| Formula | Functional | Shear modulus (Hill average) [GPa] | Young's modulus (Hill average) [GPa] | Elastic constant C11 [GPa] | Elastic constant C12 [GPa] | Elastic constant C44 [GPa] | measured |
|---|---|---|---|---|---|---|---|
| cubic perovskite TiBaO3 | DFT (PBE) | 107.9 | 264.6 | 278.7 | 101.7 | 123.3 | Young's modulus 120 GPa (cubic, ceramic, above Tc), C11 214 GPa (cubic), C12 140 GPa (cubic), C44 119 GPa (cubic); TiBaO3 (P4mm): shear modulus 37 GPa (298 K) |